When Li4ScNbN4 (P2/m) (-1% uniaxial strain along [100]) is calculated with PET-MAD-S 1.6 (machine-learned potential), the E_strained − E_unstrained is 0.578 meV per atom and the σ (uniaxial, tension positive) is -1.980 GPa.

When ScInAl2N4 (Pm) (+1.2% uniaxial strain along [010]) is calculated with PET-OMat-S (machine-learned potential), the E_strained − E_unstrained is 1.198 meV per atom and the σ (uniaxial, tension positive) is 2.445 GPa.